- R8 Ge: DFT (PBE) density of states within about 0.4 eV of the Fermi energy 0.159 states/eV per atom